| Crystal | Symmetry | Case | Functional | Work function Φ [eV] |
|---|---|---|---|---|
| Pd4Au4Bi | - | (100) film, about 9 Å thick (on the ordered crystal's own axes), with Cd for the outermost Au | EV93 | 3.8 |
| Cs3Rb2AuBi2(10-10) surface | R-3m | 9.1 Å film | PBEsol | 2.1 |
| MgSn5Te6(010) surface | C2/m | 6.6 Å film | vdW-DF3-opt1 | 4.6 |
| L12 TiIr3(111) surface | - | 4.4 Å film | HSE06 | 4.8 |